DFT results

When V_O defect in the interface region of a-Al2O3 on a-SiO2 (5.2 Å into the amorphous Al2O3 from interface 1, total charge +1, reaction: H in the O vacancy → the vacancy + H on a nearby anion) is calculated with HSE06 + transition-state theory with a kT/h prefactor (remark: one path at one site in one model; not checked against measurements), the log10 kf (kf in s⁻¹, ZPE-corrected) at 125 °C is -28.2 and the log10 kf (kf in s⁻¹, ZPE-corrected) at 400 °C is -11.2.

We ran r2SCAN + transition-state theory with a kT/h prefactor on V_O defect in the interface region of a-SiO2 on a-InGaZnO4 (2.2 Å into the amorphous InGaZnO4 from interface 1, total charge +1, reaction: H in the O vacancy → the vacancy + H on a nearby anion) (remark: one path at one site in one model; may include a change elsewhere in the stack; not checked against measurements) and found that its log10 kf (kf in s⁻¹, ZPE-corrected) at 125 °C is -5.0 and its log10 kf (kf in s⁻¹, ZPE-corrected) at 400 °C is 2.5.

When a Si dangling bond (backed by three Si) near the interface of HfO2 on Si(001) (0.7 Å into the Si from interface 2, the lower (001) face of Si against HfO2, total charge 0, reaction: Si• + H2 → Si-H + H) is calculated with r2SCAN + transition-state theory with a kT/h prefactor (remark: one path at one site in one model; the released atom ends up bonded, not free; the same calculation in HSE06 missed its lab check), the log10 kf (kf in s⁻¹, ZPE-corrected) at 125 °C is 3.0, the log10 kf (kf in s⁻¹, ZPE-corrected) at 400 °C is 7.3, the log10(k_reverse [s⁻¹]) at 125 °C, incl. ZPE is 2.6 and the log10(k_reverse [s⁻¹]) at 400 °C, incl. ZPE is 7.0.

We ran HSE06 + transition-state theory with a kT/h prefactor on V_O defect in the interface region of a-HfO2 on a-InGaZnO4 (6.3 Å into the amorphous InGaZnO4 from interface 1, total charge +1, reaction: H in the O vacancy → the vacancy + H on a nearby anion) (remark: one path at one site in one model; not checked against measurements) and found that its log10 kf (kf in s⁻¹, ZPE-corrected) at 125 °C is -3.2, its log10 kf (kf in s⁻¹, ZPE-corrected) at 400 °C is 3.6, its log10(k_reverse [s⁻¹]) at 125 °C, incl. ZPE is -7.5 and its log10(k_reverse [s⁻¹]) at 400 °C, incl. ZPE is 1.0.